DFT results

When Ca<sub>6</sub>In<sub>5</sub>Al (Cmmm) is calculated with r2SCAN meta-GGA, the electron occupation of the 5s subshell per indium atom is 1.6, the occupied In 5s band centre relative to E<sub>F</sub> is -5.31 eV, the electron occupation of the 5p subshell per indium atom is 2.7, the occupied In 5p band centre relative to E<sub>F</sub> is -1.60 eV, the electron occupation of the 3p subshell per aluminum atom is 2.7 and the occupied Al 3p band centre relative to E<sub>F</sub> is -1.50 eV. We ran r2SCAN meta-GGA on Mg3MoO6 (R3) and found that its density of states effective mass for electrons is 6.4 m₀, its effective DOS N<sub>c</sub> (T = 300 K) is 4.1e+20 cm^-3, its energy separation to the next conduction band is 0.18 eV, its effective mass of a hole (m*<sub>h</sub>) is 3.6 m₀, its DOS effective mass m*<sub>DOS</sub> (holes) is 5.2 m₀ and its hole effective density of states (Nv) at room temperature is 3e+20 cm^-3. We ran HSE06 hybrid DFT on Cs<sub>2</sub>Pd(N<sub>3</sub>)<sub>4</sub> (P2<sub>1</sub>/c) and found that its calculated minimum vertical gap between the valence and conduction bands is 3.03 eV and its calculated band gap with SOC is 2.99 eV. When H2S (I41/acd) is calculated with r²SCAN+rVV10, the ΔH<sub>f</sub> is -0.1 eV atom⁻¹. When NiOCl (Pmmn) is calculated with r²SCAN+U+rVV10, the saturation magnetization is 0.26 T and the Fermi-level spin polarization is 100 %. We ran r2SCAN meta-GGA on LiZr<sub>2</sub>Cd<sub>5</sub> (I4/mmm) and found that its Fermi-level density of states is 0.52 per eV per atom. We ran r2SCAN meta-GGA on BaPd<sub>2</sub>Si<sub>2</sub> (Cmcm) and found that its EFG V<sub>zz</sub> (Ba) is -13.2 ×10²¹ V/m², its quadrupole asymmetry parameter for barium is 0.94, its Ba quadrupolar coupling constant C<sub>Q</sub> (absolute value) is 75.1 MHz, its highest pure quadrupole resonance frequency of barium is 42.7 MHz, its EFG V<sub>zz</sub> (Pd) is 8.69 ×10²¹ V/m² and its quadrupole asymmetry parameter for palladium is 0.53. When Ba<sub>6</sub>Ge<sub>2</sub>Bi (Immm) is calculated with r2SCAN meta-GGA, the saturation magnetization is 0.024 T and the Fermi-level spin polarization is -54 %.